Calculations on Na₂O₃U (C2/m, no. 12) with HISS yield a cell volume per atom of 14.2 Å3/atom.

With rev-vdW-DF2, we obtain for HfS₂SnTe₂ (P3̄m1, no. 164) (+1% biaxial strain in the (0001) plane) a cell volume per atom of 26.4 Å3/atom.

Calculations on Y2Pt3Pd3 (Pmmm) (+3% biaxial strain in the (001) plane) with DFT (PBEsol) yield a cell volume per atom of 17.1 Å3/atom.

Calculations on Co₃Ta₂V (P6₃/mmc, no. 194) with MACE-MPA-0 (machine-learned potential) yield a cell volume per atom of 13.2 Å3/atom.

Calculations on MgS₂Sc (R3̄m, no. 166) with hybrid DFT (HSE06) yield a cell volume per atom of 17.5 Å3/atom.

Calculations on AlCo₃Mo₂ (Cmmm, no. 65) with DFT (r2SCAN) yield a cell volume per atom of 12.3 Å3/atom.

With HSE06+D3(BJ), we obtain for C₈H₆N₂O₂Te₄ (P1̄, no. 2) (-1% biaxial strain in the (010) plane) a cell volume per atom of 13.7 Å3/atom.

Calculations on CH₅NS₂ (Pc, no. 7) (at 4 GPa) with DFT-LDA yield a cell volume per atom of 9.9 Å3/atom.